Computed values

formula	space group	case	method	remark	result
gaseous MoO2(acac)2	-	name: bis(acetylacetonato)dioxomolybdenum	binary-encounter-Bethe (BEB) theory on Hartree-Fock orbitals with an ωB97M-V threshold	not checked against measurements; Hartree-Fock's electronic state may differ from DFT's	10 eV total electron ionisation (EI) cross-section 0.224 Å²; 12 eV total electron ionisation (EI) cross-section 0.818 Å²; 15 eV total electron ionisation (EI) cross-section 2.53 Å²; 20 eV total electron ionisation (EI) cross-section 8.34 Å²; 30 eV total electron ionisation (EI) cross-section 18.7 Å²; 50 eV total electron ionisation (EI) cross-section 28.7 Å²
Al occupying Si sites at the (211) twin boundary of C11b MoSi2	-	solute replacing Si at 3.4 Å from the GB plane, coverage of 1 atom per 0.85 nm²	DFT-r2SCAN	not checked against measurements	solute binding energy relative to a substitutional site in bulk MoSi2, negative if bound 0.03 eV
Te-site B in free-standing 2H-MoTe2 single layer	-	-	DFT-HSE06	not checked against measurements	formation energy when neutral (from α-B and solid Te) 2.56 eV
amorphous InGaZnO4 with a low mass density of 5.24 g cm⁻³	-	O atom (bonded to 1 In, 1 Ga and 2 Zn; 2.42 Å from the defect) at an O vacancy holding two H (charge 0; as two H on metals; the missing O was bonded to 2 Ga and 1 Zn; nearest metals Zn at 1.7 Å, Ga at 2.0 Å, Ga at 2.7 Å, Zn at 2.8 Å and Zn at 3.5 Å)	DFT-r2SCAN	not checked against measurements; a learned potential made the glass; includes a lasting rearrangement of the glass; with the core hole its sign may differ	initial-state O 1s core-level shift (CLS) from the mean O binding energy in the defect-free film 0.55 eV; initial-state ΔBE(O 1s) vs. the same atom without the defect 0.43 eV
gas-phase dissociative ionization e⁻ + WO2(NMe2)2 → WO(NMe2)2⁺ + O + 2 e⁻	-	-	PBE0-D3(BJ)//ωB97X-D3(BJ)	not checked against measurements	0 K thermochemical limit for the reaction 13.35 eV
bare cubic TaN(100), distorted	-	Cl atom (bonded to Ta of the surface) of reacted ClF3 (split into Cl (on Ta) and 3 × F (on Ta)), coverage 0.65 per nm²	RPBE ΔSCF on r2SCAN+rVV10 geometries	not checked against measurements; the thin slab distorts; the surface is metastable, as it has a lower form; the slab is probably too thin, so it may be 0.4 eV off; other products may be lower	chlorine 2p3/2 core-electron binding energy shift (ΔCEBE) from Cl bonded to 3 F in gaseous ClF3, after addition of the work function of the surface without adsorbate -10.98 eV
one K adatom on free-standing monolayer 1H-MoS2 with a pore made by emptying the three S columns around one ring	-	adsorption minimum, periodically repeated 75-atom sheet	HSE06+rVV10 on r2SCAN+rVV10 geometries	-	HOMO level, with the atom-side vacuum level as zero -5.32 eV; energy of the lowest unoccupied state referenced to the atom-side vacuum level -4.40 eV
(111)-oriented copper with 1.5 × 10¹⁴ fluorine atoms/cm² added to its bare surface	-	recoil ejection of CuF from the surface, kick along the outward normal to the group CuF as a whole with ligands that it shared with its neighbours, which has 9 Cu-Cu and 2 F-Cu bonds to the surface and whose Cu lies 1.40 Å below the highest atom, 0.66 nm² cell at 0 K, one trajectory after a recoil of 5.423 eV	r2SCAN molecular dynamics	may be off, as the trajectory didn't conserve energy well	kinetic energy of CuF along the surface normal at t = 15.36 fs 4.82 eV; kinetic energy of CuF along the surface normal at t = 30.81 fs 4.00 eV; kinetic energy of CuF along the surface normal at t = 47.17 fs 3.27 eV; kinetic energy of CuF along the surface normal at t = 66.33 fs 2.50 eV; kinetic energy of CuF along the surface normal at t = 89.22 fs 1.78 eV; kinetic energy of CuF along the surface normal at t = 115.37 fs 1.37 eV
Ge dangling bond (backed by two Si and one Ge) with added H near the interface of SiO2 on relaxed Si0.5Ge0.5(001)	-	0.5 Å from interface 2 on the Si0.5Ge0.5 side	DFT-HSE06	one site in one model	total spin magnetization in charge state 0 0.00 μ_B
monoclinic Ga2O3	-	In atom occupying a Ga lattice site, charge 0, on the Ga site with 6 O at 1.94 to 2.07 Å, atom: Ga with 6 O at 1.95 to 2.07 Å, 4.6 Å from the defect	HSE06 ΔSCF on r2SCAN geometries	such values missed their lab check, which had only other elements	Ga 2p XPS chemical shift vs. the equivalent site in the defect-free crystal 0.06 eV; Ga 2p binding energy minus its site-averaged value in the defect-free lattice 0.01 eV
AlHf	Cmcm	0.2 at% Hf above stoichiometry	PBEsol + dilute-defect thermodynamics	the same calculation in r2SCAN missed its lab check on diffusion in compounds	c-axis effective activation energy for diffusion mediated by Al vacancies at 300 °C, E_f + E_m 2.52 eV; c-axis effective activation energy for diffusion mediated by Hf vacancies at 300 °C, E_f + E_m 5.19 eV; effective activation energy for diffusion along c via the Hf antisite-vacancy pair at 300 °C (formation + migration) 2.25 eV; E_a,eff for Al_i-mediated diffusion along [001] at 300 °C (formation + migration) 5.09 eV; E_a,eff for Hf_i-mediated diffusion along [001] at 300 °C (formation + migration) 4.39 eV
Pd3S2Tl2	R-3m	r2SCAN-relaxed structure	r2SCAN + Boltzmann transport with a constant mean free path	this method missed its lab check; the bands' parts of the mean Hall coefficient nearly cancel, so unequal scattering could change even its sign	apparent Hall density at T = 295 K based on the magnitude of the average R_H 1.27 ×10²² cm⁻³; Hall mobility at 295 K divided by the mean free path in nm 2.00 cm²/(V s)
α-cristobalite SiO2(101) with 4.9 Q³ silanols/nm²	-	N atom (in a molecule with no bond to the surface; bonded to 2 H and C; accepting an H bond from O, donating an H bond to O) of intact adsorbed BuNH2, 0.61 nm⁻² coverage	r2SCAN ΔSCF on r2SCAN+rVV10 geometries	not checked against measurements	core-level N 1s binding-energy shift (relative to N bonded to 2 H and C in gaseous BuNH2) 0.58 eV; initial-state part of the N 1s shift (relative to N bonded to 2 H and C in gaseous BuNH2) 1.54 eV; final-state (screening) part of the N 1s shift (relative to N bonded to 2 H and C in gaseous BuNH2) -0.96 eV
KNbO3(001) thin-film capacitor (polar tetragonal P4mm phase) with TiN(001) electrodes at zero bias (short circuit)	-	17 cation planes thick, ending in KO, rock-salt TiN strained to fit the film, abrupt single-domain model, polarity named as it started	r2SCAN+rVV10	not checked against measurements; the electrode is strained by up to 6.0%; the film lost most of its polarization as it relaxed; carriers spilled into the film in r2SCAN+rVV10, so barriers and fields reflect a pinned band edge, not the interface; rough, as the potential in the film isn't linear	mid-film electric displacement 8.6 μC/cm2
amorphous InZnO_x (In/Zn = 1/3)	-	O atom (bonded to 1 In and 3 Zn; 2.95 Å from the defect) at an O vacancy (charge +2; the missing O was bonded to 2 In and 1 Zn; nearest metals In at 2.3 Å, Zn at 2.3 Å, In at 2.7 Å, Zn at 2.8 Å and Zn at 2.9 Å)	DFT-r2SCAN	such values missed their lab check; a learned potential made the glass	¹⁷O quadrupole coupling C_Q (eQV_zz/h) 2.87 MHz; asymmetry parameter of the nuclear quadrupole interaction 0.27
HNEtMe adsorbed on bare Si(100), with buckled dimers (p(2×2))	-	molecular adsorption, coverage 0.85 nm⁻²	r2SCAN+rVV10	this method missed its lab check	E_slab+ads − E_slab − E_ads,free -2.06 eV
gas-phase dissociative ionization e⁻ + GeMeEt → GeMe⁺ + C2H5 + 2 e⁻	-	-	r2SCAN-D4//ωB97X-D3(BJ)	not checked against measurements	0 K thermochemical limit for the reaction 9.46 eV
amorphous HfO2 with 6.7 OH/nm²	-	reaction HfCl4 → HfCl3* + Cl* at a full inhibitor layer of butylphosphonic acid (bound by BuPO3H2 + OH* → PC4H10O3* + H2O; 3.3 per nm²), 1.19 nm² supercell, gas pressure 10 Pa	transition-state theory on r2SCAN+rVV10	not checked against measurements; a lower path may exist; from a constrained structure, not a true saddle; one patch of a glass that a learned potential made; the top may be a constrained point on the way into the layer; with estimated vibrations	log10(ν / s⁻¹) of the reaction out of the adsorbed state at 250 °C 13.0; log10 of the first-order rate constant for reaction of the adsorbed species, in s⁻¹, at 250 °C 2.7
Ga3Ni2	P-3m1	r2SCAN-relaxed structure	LAK	-	⟨v_F⟩ 8.47 ×10⁵ m/s
CaHg3	P63/mmc	r2SCAN structure	r2SCAN with spin–orbit coupling + Boltzmann transport with a constant relaxation time	the same calculation in r2SCAN missed its lab check on Hall coefficients for a constant mean free path; a component's sign depends on the scattering that is assumed	ordinary R_H (B ∥ a, B → 0, 295 K) -2.11 ×10⁻¹⁰ m³/C; low-field ordinary Hall coeff. (295 K, B ∥ c, n-type negative) -0.536 ×10⁻¹⁰ m³/C; direction-averaged ordinary low-field Hall coefficient R_H at 295 K (negative for electrons) -1.58 ×10⁻¹⁰ m³/C
surface reaction N2H4(ads) → NH2NH(ads) + H(ads) on Cp-covered Ru(0001) (1.3 Cp nm⁻²)	-	slab area 1.59 × 10⁻¹⁴ cm² per cell	optB88-vdW//rev-vdW-DF2	not checked against measurements	energy of reaction with all species adsorbed separately -0.73 eV
gas-phase reaction Ga(acac)3 + H2O → Ga(OH)(acac)2 + Hacac	-	acac: acetylacetonato	ωB97M(2)//PBE0-D3(BJ)	not checked against measurements	ΔrH(298 K) 63.8 kJ/mol
bilayer of H-WSTe (S-W-Te from the bottom) on MoSe2 sliding from AbA BcB to AbA CaC stacking	-	anion positions in capital letters, lowest plane first, strained to remove the lattice mismatch	DFT (LDA)	not checked against measurements	a-axis lattice constant 3.272 angstrom; change in the electrostatic potential step (top vacuum minus bottom vacuum) 187.8 mV; switchable 2D sheet polarization (half the size of the change in dipole per area normal to the plane) 0.832 pC/m; sliding barrier (out of AbA BcB stacking) 25.79 meV per unit cell; sliding barrier per area (out of AbA BcB stacking) 2.782 meV/Å²; interlayer slip barrier from AbA CaC stacking 16.45 meV per unit cell
gaseous RuOBr⁺	-	singlet, cation of: bromooxoruthenium	B2GP-PLYP-D3(BJ)//ωB97X-D3(BJ)	a ground state's spin is unsure	electronic energy difference (triplet minus singlet) 1.28 eV; electronic energy of the S = 2 state with respect to the S = 0 state 0.68 eV
SnFBr⁺ + Br + 2e⁻ channel in electron ionization of gaseous SnFBr2	-	-	CCSD(T)//ωB97X-D3(BJ)	not checked against measurements	0 K thermochemical limit for the reaction 11.37 eV
amorphous GaZnO_x (Ga/Zn = 5/1)	-	Ga atom (neighbours O at 1.81, 1.86, 1.88 and 1.93 Å; nearest metal Zn at 2.93 Å; 4.47 Å from the defect) at an O vacancy (charge +1; the missing O was bonded to 3 Ga; nearest metals Ga at 1.9 Å, Ga at 2.1 Å, Ga at 2.2 Å, Zn at 2.9 Å and Ga at 3.0 Å)	DFT-r2SCAN	not checked against measurements; a learned potential made the glass; it may ionize in a larger cell; this method's Ga and In couplings were 30 to 70% too small in two measured radicals; the isotropic part lacks core polarization; this form is never the stable one in HSE06	⁶⁹Ga isotropic HFC constant 159 MHz; ⁶⁹Ga principal HFCC (smallest in magnitude) 156 MHz; principal value of A(⁶⁹Ga) with the second-largest magnitude 156 MHz; ⁶⁹Ga hyperfine principal value (largest in magnitude) 167 MHz
wurtzite GaN with Sc on 50% of the cation sites	-	(0001) film at +3% biaxial strain, one quasi-random Ga24Sc24N48 cell	DFT (LDA)	not checked against measurements	lattice parameter a 3.459 angstrom; lattice constant c 4.708 angstrom
gas-phase reaction [AgEt]2 → 2 AgEt	-	-	r2SCAN-D4//PBE0-D3(BJ)	not checked against measurements	298 K dissociation enthalpy 81.1 kJ/mol
wurtzite AlN	P63mc	Zr on Al's site next to a vacancy of Al, in its lowest form at each charge	DD-r2SCAN	not checked against measurements	Ω_rel for q = -2 with E_F at the valence-band maximum 10.9 Å3; relaxation volume of the defect with charge -2, electron chemical potential at the CBM -3.1 Å3; dE_f/dε_∥ ((001) biaxial strain, tension positive, charge state -2, E_F = E_VBM) -674 meV/%; rate of change of the formation energy with uniaxial-stress tensile strain along [100], q = -2, Fermi energy at the valence band edge, lowest value over orientations -259 meV/%; formation energy change per unit tensile strain under [100] uniaxial stress, highest value over orientations, q = -2, E_F at the valence band maximum -230 meV/%
N dopant at the O site of amorphous In-Ga-O with cation ratio In:Ga = 1:5	-	O site, originally CN = 3 with r(O–Ga) = 1.87, 1.94 Å and r(O–In) = 2.16 Å	DFT-r2SCAN	a learned potential made the glass; not checked against measurements, and a related check on crystals missed; a single hole may be bound too weakly; one site in one model; includes a lasting rearrangement of the glass	effective correlation energy U -0.03 eV
pair of neutral Li and I atoms in vacuum	-	in the lowest electronic state located	scalar-relativistic r2SCAN	-	energy spacing of the two most stable electronic configurations identified at an interatomic distance of 0.1 Å 0.07 eV
Al(CH3)2Cl adsorbed on Al-terminated θ-CuAl2(001)	-	-	optB88-vdW//rev-vdW-DF2	the same calculation in rev-vdW-DF2 missed its lab check on binding energies	harmonic-oscillator adsorption free energy at 10 Pa, 200 °C -0.08 eV; harmonic-oscillator adsorption free energy at 10 Pa, 300 °C 0.18 eV; harmonic-oscillator adsorption free energy at 10 Pa, 400 °C 0.44 eV